Calculated properties

At the r²SCAN level, HfFe2Si2 [I4/mmm] shows a V/N of 14.0 Å3/atom.
At the r²SCAN level, Zr4Co7Si6 [Im-3m] shows a V/N of 13.4 Å3/atom.
According to r²SCAN, TiMoAl2Si2 [F222] has a V/N of 14.6 Å3/atom.
At the r²SCAN+D4 level, lutetium(III) selenide [C2/m] shows a V/N of 26.9 Å3/atom.
According to HSE06, Be3SeS2 [Pmn21] has a V/N of 15.2 Å3/atom.
At the r²SCAN level, IrPt3Si2 [I-42d] shows a V/N of 15.1 Å3/atom.
At the r²SCAN level, MgRh4ZnTe2 [P4mm] shows a V/N of 19.9 Å3/atom.
At the r²SCAN level, Sc2Ir3Bi [P4/nmm] shows a V/N of 19.6 Å3/atom.
According to r²SCAN, K4Cu2Te2S [P-1] has a V/N of 32.2 Å3/atom.
According to r²SCAN, SmZr2N3 [C2/m] has a V/N of 13.2 Å3/atom.
At the r²SCAN level, RhAlGe [F-43m] shows a V/N of 16.4 Å3/atom.
According to HSE06, ZrIrAl [P-62m] has a V/N of 17.2 Å3/atom.
According to r²SCAN, LuRhO3 [R3c] has a V/N of 11.8 Å3/atom.
At the r²SCAN level, Mn6Co13 [R-3] shows a V/N of 11.6 Å3/atom.
According to HSE06+D3, HgZnSbI [Pmma] has a V/N of 32.8 Å3/atom.
At the r²SCAN+rVV10 level, Ge2ClF3 [P213] shows a V/N of 17.3 Å3/atom.